Simulation summary

Task: estimate the DD-r2SCAN result for N on O's site in beta-Ga2O3 [C2/m] (on the O site with 4 Ga neighbours at a mean 2.01 Å, net spin 1 μB at charge 0 and 0 μB at charge -1, in a metastable form at charge 0) (remark: the host also self-traps holes; such values missed their lab check).
Answer: emission width at 0 K (hole capture at charge -1) 0.50 eV

Q: What does ωB97M-V/C-PCM//B3LYP-D4 give for Si-O bond scission in Si(OH)3-OTi(OH)3 (Ti silicate cluster model) by aqueous F⁻ (3 further explicit waters, etchant at 1 mol/L, associative path) (remark: this method missed its lab check; the metal has fewer neighbors than in many solids, so may react far more easily than its film; the metal may hold too few waters; forms with a further bridge, which can be much lower, were left out)?
A: The Gibbs energy barrier at 25 °C (largest rise from the reactants or any minimum reached first) is 42.3 kJ/mol and the log10 of the Eyring rate per bond in s⁻¹ (25 °C, 1 mol/L of etchant) is 5.4.

Task: estimate the rev-vdW-DF2 result for the reaction TiBr4(g) + 7/4 N2H4(g) → TiN(s) + 3/4 N2(g) + 4 HBr(g) + NH3(g) (remark: this method missed its lab check, putting depositions too far uphill).
Answer: electronic reaction energy -0.14 eV, reaction free energy with each gas at 1 bar (200 °C) -2.53 eV, reaction free energy with each gas at 1 bar (300 °C) -2.91 eV and reaction free energy with each gas at 1 bar (400 °C) -3.29 eV

Task: estimate the PBEsol result for polar Pca2₁ ZrO2 containing Ga on 6.25% of cation sites together with compensating O-site vacancies on 1.56% of O sites ((001) film at -1% biaxial strain, one quasi-random Zr30Ga2O63 cell, single domain, axis 1 the long one and 3 along the polarization as counted from fluorite) (remark: not checked against measurements).
Answer: elastic constant C11 347 GPa, elastic constant C22 378 GPa, elastic constant C33 389 GPa, elastic constant C23 138 GPa, elastic constant C13 112 GPa and elastic constant C12 157 GPa

Task: estimate the rev-vdW-DF2 result for AlH(N(CH3)2) adsorbate on the Al-terminated (110) surface of Al3Ti.
Answer: net Bader charge on the adsorbate -0.50 e, work function change on adsorption (one adsorbate per 1.4 nm²) -0.25 eV and highest harmonic wavenumber of the adsorbate 2978 cm-1

Q: What does HSE06 give for wurtzite GaN co-doped with Li (4.17% of cation sites) and P (4.17% of cation sites) (stress-free, one quasi-random Ga44Li2P2N48 cell) (remark: not checked against measurements)?
A: The electromechanical coupling kt² is 1.5 %.

Q: What does r2SCAN+rVV10 give for one Na atom on a free-standing 1H-MoS2 sheet with a MoS3 vacancy complex cut from the top side, three S neighbours of the missing Mo being absent (at the transition state for passing through)?
A: The deformation energy of the sheet is 1.44 eV.

Q: What does HISS give for P on O's site in monoclinic HfO2 [P21/c] (on the O site with 3 Hf neighbours at a mean 2.08 Å, net spin 0 μB at charge +5 and 1 μB at charge +4, in a metastable form at charge +4) (remark: it has rearranged away from the named sites; one charge is never the lowest (negative U); an unsure charge correction; such barriers missed their lab check, and real ones can be far lower)?
A: The classical capture barrier from the configuration-coordinate curves (electron capture at charge +5) is 0.96 eV and the Marcus capture barrier (electron capture at charge +5) is 0.05 eV.

Task: estimate the HSE06-D3(BJ)//r2SCAN+rVV10 result for the reaction [C2H3O2]* + Ru(C6H6)(chd) → [C2H3O2]Ru(C6H6)* + chd (Ru(C6H6)(chd) = (benzene)(1,3-cyclohexadiene)ruthenium) at a full inhibitor layer of acetic acid (bound by AcOH + OH* → C2H3O2* + H2O; 0.7 per nm²) on methylated a-SiO2 slab modeling SiOCH, bearing 2.8 Si-CH3 groups and 1.4 OH groups per nm² (1.45 nm² cell) (remark: not checked against measurements; one patch of a glass that a learned potential made; the separated products may be too high; the slab may have a lower form).
Answer: reaction energy (from the separated reactants to the separated products) 3.13 eV

Q: What does r2SCAN on HSE06 geometries give for Sb on Si's site next to interstitial C in diamond cubic Si [Fd-3m] (charge +2, spin 1/2, about Cs symmetry, nucleus: Si with 1 C at 1.77 Å and 2 Si at 2.29 Å, 1.77 Å from the atom with the most spin) (remark: the isotropic part lacks core polarization)?
A: The isotropic ²⁹Si hyperfine coupling a is 26.8 MHz and the axial ²⁹Si hyperfine coupling b (A∥ = a + 2b) is 0.49 MHz.

Q: What does ωB97M-V//ωB97X-D3(BJ) give for the MgF⁺ + F + 2e⁻ channel in electron ionization of gaseous MgF2 (remark: not checked against measurements)?
A: The thermochemical threshold energy at 0 K is 13.76 eV.

Q: What does optB88-vdW//rev-vdW-DF2 give for bond cleavage in MoO(NH2)* yielding Mo(NH2)* and O* on the Mo/N-terminated (001) facet of β-phase Mo2N (remark: this method puts whole depositions too far uphill)?
A: The reaction energy (each species adsorbed separately) is 1.49 eV.

Task: estimate the harmonic transition-state theory on rev-vdW-DF2 result for the CH3C(C)O* + O* → CH2C(C)O* + OH* step on the (321) surface of Mo (remark: this method missed its lab check on barriers).
Answer: log10 of the forward rate constant in s⁻¹ (200 °C, per site at unit coverages) -0.3, log10 of the forward rate constant in s⁻¹ (300 °C, per site at unit coverages) 1.9, log10 of the forward rate constant in s⁻¹ (400 °C, per site at unit coverages) 3.5 and log10 of the backward rate constant in s⁻¹ (300 °C, per site at unit coverages) 7.4

Task: estimate the r2SCAN result for the 28° asymmetrical (-5 5 -6)//(-1 1 -4) grain boundary of CuAl2 (θ phase).
Answer: radius of the largest interstitial hole, to the nearest nucleus 2.14 Å

Task: estimate the LDA result for rs-Ga0.75Sc0.25N with 12.5 cation% Gd (stress-free, one quasi-random Ga30Sc12Gd6N48 cell) (remark: not checked against measurements).
Answer: lattice constant a 4.402 Å

Q: What does harmonic transition-state theory on RPBE//rev-vdW-DF2 give for the reaction SiF2I2* → SiF2I* + I* on Si-terminated CoSi2(111) (remark: the reactant is unbound in this method, so this means little)?
A: The log10 of the forward rate constant in s⁻¹ (200 °C) is 5.6, the log10 of the forward rate constant in s⁻¹ (300 °C) is 6.8 and the log10 of the forward rate constant in s⁻¹ (400 °C) is 7.7.